Computed values

amorphous HfO₂ surface with an OH density of 6.7 nm⁻² and chemisorbed O-Ru(EtCp)* formed when Ru(EtCp)(dmpd) reacts at O-H* and releases Hdmpd, H2 adsorbed, A = 1.19 nm², P = 10 Pa | transition-state theory on r2SCAN+rVV10 (remark: not checked against measurements; one patch of a glass that a learned potential made; the reference surface relaxed to a lower form) | lg θeq for molecular adsorption at 250 °C, with no reactions considered -8.8